DFT results

β-Si3N4, Bi_Si center, net spin 0 μB at charge +1 and 1 μB at charge 0 by HISS (remark: one charge is never the lowest (negative U); such values missed their lab check) → 0 K emission peak width (FWHM) for capture of a CBM electron by the +1 charge state 0.65 eV, luminescence band width at 0 K for capture of a hole by the defect with charge 0 0.62 eV
one niobium adatom on free-standing graphene bearing a Stone-Wales defect by r2SCAN+rVV10 (remark: not checked against measurements) → barrier to cross the sheet from its landing position 3.65 eV